Task: estimate the MACE-MPA-0 (machine-learned potential) result for Sc3TlO (Pm-3m) (remark: without LO-TO splitting).
Answer: ω_max(Γ) 350 cm-1

Q: What does PET-OMat-S (machine-learned potential) give for TaVGe (No. 74) (remark: without LO-TO splitting)?
A: The ω_max(Γ) is 403 cm-1.

Q: What does r2SCAN give for Cs2UO4 (cesium monouranate) (No. 139) (remark: without LO-TO splitting)?
A: The ω_max(Γ) is 668 cm-1.

Q: What does PET-OMat-S (machine-learned potential) give for Cd3Zn4S3Te4 (No. 160) (remark: without LO-TO splitting)?
A: The ω_max(Γ) is 301 cm-1.

Q: What does MACE-MPA-0 (machine-learned potential) give for NiAu2Sn4 (No. 12) (remark: without LO-TO splitting)?
A: The ω_max(Γ) is 176 cm-1.

Task: estimate the MACE-MPA-0 (machine-learned potential) result for InAlGe2O7 (No. 12) (remark: without LO-TO splitting).
Answer: ω_max(Γ) 860 cm-1

Task: estimate the PBEsol result for Fe3Pt4In (No. 47) (remark: without LO-TO splitting).
Answer: ω_max(Γ) 233 cm-1

Q: What does MACE-MPA-0 (machine-learned potential) give for Zr4VCrN6 (No. 12) (remark: without LO-TO splitting)?
A: The ω_max(Γ) is 866 cm-1.